Calculated properties

When MgSc (C2/m) is calculated with DFT-LDA (remark: doubtful: it includes the strain energy of another functional's geometry), the mixing enthalpy (reference states: Sc and Mg, both in space group P63/mmc) is 12.65 meV per atom.

When MgSc₇ (P6̄m2) is calculated with r2SCAN+rVV10, the mixing enthalpy (reference states: Sc and Mg, both in space group P63/mmc) is 28.30 meV per atom.